Simulation summary

alpha-cristobalite SiO<sub>2</sub> (101) surface carrying 4.9 × 10¹⁴ single silanols/cm², band of the torsion of OH bonded to Si (mixed with the motion of the slab's own bonds; the highest in wavenumber of 3 such; one mode per cell) at the reacting site after the step Si-O-H* + HfCl4 → Si-O-HfCl3* + HCl (earlier: SiCl4 binds at O-H and loses Cl as HCl, then H2O replaces the grafted group's Cl with OH, releasing HCl (three times)), 1.6 nm² cell | DFT-PBEsol (remark: not checked against measurements; the product may have lower forms; less sure, as it couples to atoms that were held; rough, from few k-points) | infrared intensity (per cell, summed over both in-plane directions) 19 km/mol